Calculated properties

Au₃Ag₂ intermetallic (C2/m), P = 4 GPa by DFT (r2SCAN) → calculated energy gap 0.00 eV
rubidium barium thorium selenide Rb₂BaThSe₄ (P2/m) by hybrid DFT (HSE06) → calculated smallest direct gap 2.761 eV